Calculations on a neutral $\mathrm{C_{i}}$ center in Si$_5$C$_3$ (P-43m) (32 atoms per supercell) with PBE+D3 yield a total magnetic moment per cell of 2 Bohr magnetons and a maximum site-projected spin moment of 0.689 Bohr magnetons.

Calculations on a neutral $\mathrm{Vac_{In}}$ center (site 3 of 4) in GaIn$_2$N$_3$ (P3m1) (36 atoms per supercell) with PBE+D3 yield a total magnetic moment per cell of 3 Bohr magnetons and a maximum site-projected spin moment of 0.721 Bohr magnetons.

Calculations on a neutral $\mathrm{Vac_{Ga}}$ center in GaInCu$_2$O$_4$ (P-3m1) (32 atoms per supercell) with DFT-PBEsol yield a total magnetic moment per cell of 2.999 Bohr magnetons and a maximum site-projected spin moment of 0.218 Bohr magnetons.

Calculations on a $\mathrm{Ce_{In}}$ center in ScInO$_3$ (R3c) (site fraction 1/8) with DFT-PBE (remark: doubtful: the moment doesn't fit the electron count, so bands are partly filled on this k-mesh) yield a total magnetic moment per cell of 0.845 Bohr magnetons and a maximum site-projected spin moment of 0.687 Bohr magnetons.

With PBE+D3(BJ), we obtain for a neutral $\mathrm{Vac_{Mg}}$ center in rock salt MgS (54 atoms per supercell) (remark: doubtful) a total magnetic moment per cell of 0.026 Bohr magnetons.

Calculations on a neutral $\mathrm{Vac_{Ti}}$ center (site 1 of 2) in Ti$_2$SrBaO$_6$ (R3m) (30 atoms per supercell) with AM05 yield a total magnetic moment per cell of 3.997 Bohr magnetons and a maximum site-projected spin moment of 0.603 Bohr magnetons.

Calculations on a neutral Al vacancy (next to 4 As) in Al4PAs3 (Amm2) (64-atom cell) with DFT-HSE06 (remark: doubtful) yield a total magnetic moment per cell of 3 Bohr magnetons.

Calculations on a neutral Zr vacancy in HfZrO4 (P-4m2) (24-atom cell) with DFT (LDA) yield a total magnetic moment per cell of 4.001 Bohr magnetons and a maximum site-projected spin moment of 0.537 Bohr magnetons.

With PBE+D3, we obtain for N substituting for S in CdZnSSe (P3m1) (under -1% of biaxial strain in the (0001) plane (on the ordered crystal's own axes), 1 in 9) (remark: doubtful) a total magnetic moment per cell of 0.000 Bohr magnetons and a maximum site-projected spin moment of 0.000 Bohr magnetons.

With DFT-PBEsol, we obtain for a neutral $\mathrm{Vac_{Ga}}$ center in GaInN$_2$ (P-4m2) (32 atoms per supercell) a total magnetic moment per cell of 2.983 Bohr magnetons and a maximum site-projected spin moment of 0.393 Bohr magnetons.

With DFT-PBEsol, we obtain for a $\mathrm{Pb_{Al}}$ center in AlScMgO$_4$ (R3m) (site fraction 1/4) (remark: doubtful) a total magnetic moment per cell of 0.116 Bohr magnetons and a maximum site-projected spin moment of 0.029 Bohr magnetons.

Calculations on a $\mathrm{Si_{N}}$ center (site 1 of 6) in AlIn$_5$N$_6$ (P3m1) (site fraction 1/18) with DFT-r2SCAN (remark: doubtful: the moment doesn't fit the electron count, so bands are partly filled on this k-mesh) yield a total magnetic moment per cell of 1.107 Bohr magnetons and a maximum site-projected spin moment of 0.196 Bohr magnetons.

With rSCAN, we obtain for a neutral $\mathrm{Vac_{P}}$ center (site 1 of 4) in Ga$_2$In$_5$P$_7$ (Cm) (28 atoms per supercell) (remark: doubtful) a total magnetic moment per cell of 0.908 Bohr magnetons and a maximum site-projected spin moment of 0.100 Bohr magnetons.

With rev-vdW-DF2, we obtain for a neutral H vacancy in H2NiO2 (P-3m1) (45-atom cell) a total magnetic moment per cell of 17 Bohr magnetons and a maximum site-projected spin moment of 1.565 Bohr magnetons.

With DFT-PBE, we obtain for a neutral C interstitial in rock-salt ScN (Fm-3m) (54-atom cell) (remark: doubtful: the moment doesn't fit the electron count, so bands are partly filled on this k-mesh) a total magnetic moment per cell of 0.547 Bohr magnetons and a maximum site-projected spin moment of 0.024 Bohr magnetons.

With DFT-r2SCAN, we obtain for a $\mathrm{In_{Zn}}$ center (site 3 of 4) in Zn$_2$MgS$_3$ (R3m) (site fraction 1/16) (remark: doubtful: the moment doesn't fit the electron count, so bands are partly filled on this k-mesh) a total magnetic moment per cell of 0.778 Bohr magnetons and a maximum site-projected spin moment of 0.161 Bohr magnetons.